Computed values

Calculations on orthorhombic Bi3HfRh3Zr2 (Imm2, no. 44) with r2SCAN+D4 yield a ΔHf of -0.80 eV/atom.
Calculations on monoclinic Mg(HSO4)2 (magnesium bisulfate) (C2/c, no. 15) with HSE06+D3 yield a ΔHf of -1.63 eV/atom.
With r²SCAN, we obtain for orthorhombic AlPtY (Pnma, no. 62) a ΔHf of -1.24 eV/atom.
Calculations on RhPS (Pca21) with r²SCAN yield a ΔHf of -0.87 eV/atom.
With r2SCAN+D4, we obtain for hexagonal AsHg3ISe4 (P63mc, no. 186) a ΔHf of -0.26 eV/atom.
With GGA-PBE, we obtain for B4CN4 (Cm) a ΔHf of -1.00 eV/atom.
Calculations on BaCu2SnS4 (P3121) with HSE yield a ΔHf of -0.97 eV/atom.
With r²SCAN, we obtain for triclinic CrLa2O8Tc (P-1, no. 2) a ΔHf of -2.55 eV/atom.
Calculations on cubic F6LiRb2Y (Fm-3m, no. 225) with GGA-PBE yield a ΔHf of -3.33 eV/atom.
With r2SCAN+rVV10, we obtain for monoclinic KCu2(SO4)2(OH)·H2O (Cm, no. 8) a ΔHf of -1.39 eV/atom.
With r2SCAN+rVV10, we obtain for trigonal C4PtRb2 (P-3m1, no. 164) a ΔHf of 0.15 eV/atom.
With r2SCAN+U, we obtain for monoclinic CoLi2O4Tc (Cm, no. 8) a ΔHf of -1.85 eV/atom.